Calculated properties

rutile SnO₂ (space group P4₂/mnm, no. 136), Cr atom occupying a Sn lattice site (CrSn), charge 0, spin 1, about D2h symmetry, nucleus: Cr with 6 O at 1.93 to 1.96 Å, part of the defect and with the most spin by PBEsol on HSE06 geometries (remark: not checked against measurements) -> chromium-53 nuclear quadrupole coupling constant (NQCC) 31.3 MHz